Ba2In2Bi3 (#12) was studied in r²SCAN, where its formation energy per atom equals -0.70 eV/atom.
In4As3Te (I-42m) was studied in r2SCAN+rVV10, where its magnetization M equals 0.00 μB/atom.
Ba3Er4O9 (#155) was studied in r2SCANh, where its formation energy per atom equals -3.55 eV/atom.
Within perturbation theory (r2SCAN), MgCd3Te4 (#38) is found to have an ε_inf specified in the AMSET settings of 6.7.
Within HSE06, CdSnP2 chalcopyrite is found to have a magnetization M of 0.00 μB/atom.
Within r²SCAN, VRh2 (#62) is found to have a shear modulus G of 75 GPa and a Young's modulus E of 205 GPa.
Within r²SCAN, the (100) surface plane of CoAl2 (#227) (no spin) is found to have a work function Φ of 4.40 eV.
Sc2SiTe (#166) was studied in HSE06 (remark: without scattering by electrons; metallic, and in good metals electrons carry most of the heat; the lattice part leaves out scattering by electrons, so may be too high), where its r²SCAN Wiedemann-Franz electronic thermal conductivity κel at 300 K equals 34.00 W m-1 K-1, its phonon thermal conductivity along a at 300 K from the BTE with HSE06 force constants equals 8.28 W m-1 K-1, its κ_lat along the b axis at 300 K from the phonon Boltzmann equation in HSE06 equals 8.28 W m-1 K-1, its HSE06 lattice thermal conductivity κ_lat in the c direction at 300 K from the phonon Boltzmann equation equals 8.16 W m-1 K-1, its orientation-averaged phonon thermal conductivity at 300 K excluding phonon-isotope scattering (BTE with the HSE06 hybrid functional) equals 8.60 W m-1 K-1 and its κph at 300 K along the most thermally conductive direction, from the BTE at the HSE06 level equals 8.28 W m-1 K-1.
Within r2SCAN+rVV10, KAsTe2 (C2) is found to have a formation energy per atom of -0.46 eV/atom.
Within r2SCAN+rVV10, TlSeS2 (#1) is found to have a density ρ of 5.14 g/cm^3, an energy relative to competing phases of 71 meV per atom and a cohesive energy Ec of 2.92 eV/atom.
Within r2SCAN+U, CaV3O8 (#11) (remark: the magnetic order is undecided) is found to have a highest magnetic moment on any atom of 0.42 Bohr magnetons, a magnetisation μ0M of 0.08 T and a lowest energy among non-FM spin configurations, referenced to FM of 0.0 meV per magnetic atom.
Within r2SCAN's bands fitted to HSE06's (with spin-orbit coupling), orthorhombic MgGeN2 (#33) is found to have an electronic band gap used (HSE06 hybrid functional, spin-orbit effects included) of 4.14 eV.
Th2Pd (#140) was studied in the Boltzmann equation for a metal (on r2SCAN's electron-phonon coupling, with PBEsol's spin-orbit correction), where its electron mean free path λ at 300 K (r2SCAN, with any SOC correction) equals 2.8 nm, its ρph(300 K) equals 64.44 μΩ-cm, its 300 K resistivity of 8-nm-wide square nanowires from r2SCAN, corrected for spin-orbit interaction where applicable equals 89.0 μΩ-cm, its τ_Drude (300 K, r2SCAN, SOC-corrected where applicable) equals 6.7 fs, its resistivity along the most resistive direction divided by that along the least resistive (r²SCAN, any spin-orbit correction included) equals 1.11 and its ρph(300 K) along the best-conducting direction (r2SCAN, SOC-corrected where applicable) equals 62.31 μΩ-cm.
Cu2ZnSiTe3S (#8) was studied in r2SCAN+rVV10, where its formation energy per atom equals -0.29 eV/atom.
BaTa8O14 (Pbam) was studied in r²SCAN, where its shear modulus G equals 124 GPa and its Young's modulus E equals 309 GPa.
Ca5V3O13 (#176) was studied in r²SCAN, where its minimum optical vibrational frequency equals 26 1/cm.
Within r²SCAN, the (105) surface of NdGeSi (Imma) is found to have a surface formation energy of 0.55 J/m2.
Within G0W0 from PBEsol, VMn2B4 (#71) is found to have a τe at 2 eV (G₀W₀, PBEsol starting point) of 4.2 fs, a hot-electron inelastic scattering length at 2 eV by G0W0 starting from PBEsol of 0.9 nm, a hot-electron inelastic scattering length at 5 eV by G0W0 starting from PBEsol of 0.5 nm, a hole lifetime at 2 eV (G0W0 on PBEsol) of 4.4 fs, a hole λ_inel (2 eV, G₀W₀ on PBEsol) of 1.3 nm and a majority-to-minority electron IMFP ratio λ↑/λ↓ at 2 eV from G₀W₀ with a PBEsol starting point of 2.23.
Within r²SCAN, CaCu2 (Fd-3m) is found to have a hyperbolic bandwidth of 0.00 eV, a C* of 13, a CIE L* of 84, a red–green coordinate a* of 2, a CIE b* of 13 and a lowest principal plasma energy of 4.43 eV.
Within r²SCAN, the (20-1) surface plane of K2Sb4O11 (#12) is found to have a surface formation energy of 0.75 J/m2.
Ruddlesden-Popper Ba2SnO4 (#139) was studied in r²SCAN, where its formation energy per atom equals -2.61 eV/atom.
Li4(OH)3Cl (#11) was studied in BSE on r2SCAN, where its X-ray linear dichroism (XLD) at the oxygen K edge equals 2.16 Mb and its Bethe-Salpeter exciton binding energy Eb of the first O 1s absorption peak equals 2.6 eV.
The (331) surface plane of L21 ScNi2Al (no spin) was studied in r²SCAN, where its work function Φ equals 3.65 eV.
Within perturbation theory (r2SCAN), Ca2P2Se6 (P21/c) is found to have an ε_inf specified in the AMSET settings of 6.3.
Within r²SCAN, the (321) surface of Os3Sn7 (Im-3m) is found to have a surface formation energy of 1.17 J/m2.
Within HSEsol, of the electrons alone, at long wavelengths, Ba3SeO6 (#12) is found to have a linear birefringence of 0.010 and a real part of the refractive index of 1.949.
Mg2HgCdSe4 (#82) was studied in G0W0 with spin-orbit coupling, where its calculated band-gap energy equals 2.39 eV.
Within HSE06, with r2SCAN's spin-orbit correction, Mg2CdS3 (Fdd2) is found to have a calculated photodiode band gap of 3.60 eV.
Within r²SCAN, CaIr2Al10 (#63) is found to have a magnetization M of 0.00 μB/atom.
Within r²SCAN, Ru7B3 (#186) is found to have a formation energy per atom of -0.14 eV/atom.
Bi2Te3 (#166) (temperature: 300) was studied in Boltzmann equation in PET-MAD, on a structure that the potential relaxed and DFT didn't, where its mean phonon thermal conductivity κph at 300 K from the Peierls-Boltzmann equation with a learned interatomic potential equals 1.50 W m-1 K-1, its maximum directional lattice thermal conductivity κ_lat at T = 300 K (BTE with MLIP force constants) equals 2.00 W m-1 K-1, its smallest eigenvalue of κ_lat (ML potential, phonon BTE, T = 300 K) equals 0.51 W m-1 K-1, its anisotropy factor κ_lat(max)/κ_lat(min) at T = 300 K from the BTE with MLIP force constants equals 3.94, its average isotopically pure lattice thermal conductivity at 300 K (BTE, machine-learning potential) equals 1.51 W m-1 K-1 and its mode-averaged relative phonon linewidth ⟨Γ/ω⟩ (MLFF + BTE, 300 K) equals 2.54 %. As measured, Bi2Te3 (phase not stated) has a thermal conductivity of 1.6 W/(m K) (lattice part, n-type and p-type).
YSI (#59) was studied in HSE06, where its calculated band-gap energy equals 3.46 eV.